Computed values

Within r2SCAN+rVV10, the ligand transfer O* + Hacac → O-H* + acac*, which hands acac to a top Sc atom (originally bonded to 5 O) on clean Sc2O3(111) slab with the bixbyite structure (1.67 nm^2 surface supercell) is found to have an O-Sc distance of the newly formed bond in the product of 2.21 Å and a H-O distance of the newly formed bond in the product of 0.97 Å.